Calculated properties

At the HSE06 level, a Ge dangling bond (backed by three O) with P in place of the Ge near the interface of GeO2 on Ge(001) (z = 3.6 Å into amorphous GeO2, with z = 0 at interface 2) (remark: one site in one model; this method missed its lab check) shows an isotropic P-31 hyperfine coupling of the atom with the most spin (charge state +1) of 2241.7 MHz.